TaInZn2N4 [I-42m] was studied in r2SCAN+rVV10, where its K_0 equals 162 GPa.
TlNbO3 [P4mm] was studied in r2SCAN+rVV10, where its K_0 equals 59 GPa.
Within r2SCAN meta-GGA, NbSb [P4/n] is found to have a K_0 of 95 GPa.
Co2As2O7 [P2_1/c] was studied in r2SCAN meta-GGA, where its K_0 equals 102 GPa.
Within r2SCAN meta-GGA, Ti6O7 [Fm-3m] is found to have a K_0 of 241 GPa.
Within r2SCAN meta-GGA, Ti8Zr4Sc8N19 [R-3m] is found to have a K_0 of 239 GPa.
GaRu2Er3Ge2 [Cmcm] was studied in r2SCAN meta-GGA, where its K_0 equals 107 GPa.
Within r2SCAN meta-GGA, Ti14Ge3N12 [P-6m2] is found to have a K_0 of 240 GPa.
Within r2SCAN meta-GGA, Zn2Ge2As3P [C2] is found to have a K_0 of 73 GPa.
Within r2SCAN+rVV10, Hf3InS6 [R-3] is found to have a K_0 of 33 GPa.
InSiO3 [C2/c] was studied in r2SCAN meta-GGA, where its K_0 equals 116 GPa.
Within r2SCAN meta-GGA, InSc3N2 [P6_3/mmc] is found to have a K_0 of 130 GPa.
Pt24OsCo7 [Pm-3m] was studied in r2SCAN meta-GGA, where its K_0 equals 248 GPa.
AgCu6O8 [Pmn21] was studied in r2SCAN meta-GGA, where its K_0 equals 115 GPa.
Within r2SCAN meta-GGA, Zr2Hf5CsN8 [R-3m] is found to have a K_0 of 191 GPa.
Within r2SCAN meta-GGA, Hf5Hg4N4 [R-3m] is found to have a K_0 of 117 GPa.
BiMgCs [P4/nmm] was studied in r2SCAN meta-GGA, where its K_0 equals 17 GPa.
YRbSiS4 [P2_1] was studied in r2SCAN meta-GGA, where its K_0 equals 27 GPa.
Cd3Pt5 [Cmmm] was studied in r2SCAN meta-GGA, where its K_0 equals 182 GPa.
Within r2SCAN+rVV10, Sn2Rb4Te7 [C2] is found to have a K_0 of 12 GPa.
Zr2KO2N [P6_3/mmc] (non-spin-polarized) was studied in r2SCAN meta-GGA, where its K_0 equals 131 GPa.
Within r2SCAN+U, Ta8IrCr7O32 [P1] is found to have a K_0 of 236 GPa.
WNb15Ni8O48 [P1] was studied in r2SCAN+U, where its K_0 equals 168 GPa.
Within r2SCAN meta-GGA, Al2ZnGeN4 [P-42m] is found to have a K_0 of 202 GPa.